{"compound": "RbTe", "space_group": "Pbam", "system": "+2.4% uniaxial strain along [100]", "method": "GGA-PBEsol", "longest distance from Rb to its first shell of neighbours [Å]": 3.961, "mean transverse strain [%]": -0.466}